Within DFT (r2SCAN), Ta$_{5}$Nb$_{2}$Co$_{6}$ (#166) is found to have a cell volume per atom of 14 Å³/atom.
Within DFT (r2SCAN), RhPd3Pt2 (P4/mmm) is found to have a cell volume per atom of 15 Å³/atom.